Calculated properties

Formula	Symmetry	Case	Method	Calculated band-gap energy [eV]
Ga2B3N3P2	No. 8	-	RPBE	1.10
Na2PtO3	Fddd	-3% biaxial strain in the (001) plane	HSE06@PBE	3.11
SnSi6C7	No. 160	-2.4% [0001] uniaxial strain	DFT (PBEsol)	0.45
CsRbI8	No. 7	-	HSE06 hybrid DFT	2.64
BaSrO2	No. 166	(11-20) biaxial strain, ε = -1.2%	BLYP	2.66
In3GaTeSe3	No. 8	+2% [001] uniaxial strain	HSE06@PBE	0.70
Ca2SbPS6	No. 225	-	DFT (PBE)	0.00
MgCdSnGeO6	No. 146	+1% [1-100] uniaxial strain	DFT (PBEsol)	1.57